First-principles data

Calculations on hcp calcium in P63/mmc with DFT (PBEsol) yield a density of states within about 0.2 eV of the Fermi energy of 1.182 states/eV per atom, a mean magnitude of the group velocity on the Fermi surface of 3.277 10⁵ m/s and a relative energy vs. the I4/mmm polymorph of -16.10 meV atom⁻¹. Calculations on nickel silicide (Ni2Si3) in P-3m1 (cell parameters taken from Pt2Si3) with LAK yield a density of states within about 0.2 eV of the Fermi energy of 0.561 states/eV per atom. Calculations on magnesium manganese sulfide (MgMn4S6) in R-3 (under biaxial strain of -3.6% in the (0001) plane) with DFT (PBEsol) yield a net spin moment of 0.0 μ_B/atom. Calculations on LuScSi2O7 in C2 with HSEsol yield a calculated band-gap energy of 6.5 eV. Calculations on Cu3SbSe4 in I-42m with DFT (PBEsol) yield an a-axis length of 5.632 angstrom, a unit cell dimension c of 11.20 angstrom, a density ρ of 5.875 g/cm3, an average distance from each atom to its closest neighbor of 2.407 angstrom, a shortest Se nearest-neighbour distance of 2.376 angstrom and a longest Se bond length in the first coordination shell of 2.626 angstrom. When Cu3SbSe4 (I-42m) is measured, a = 5.654, c = 11.256 Å (298 K) and the density is 5.82 g/cm³ (permingeatite, calculated from X-ray cell). Calculations on ordered Ge0.5Si2.5N4 in I-4 with DFT-LDA yield a volume of 10 A^3/atom. Calculations on SiGe in P3m1 (at 3 GPa) with PBE0 yield a calculated minimum direct band gap of 2.317 eV. With GW (G0W0@PBE), we obtain for w-aluminum nitride (under biaxial strain of -2.4% in the (10-10) plane) a calculated minimum direct band gap of 5.805 eV. In experiments on unstrained AlN (wurtzite, P63mc), the band gap is 6.28 eV (300 K).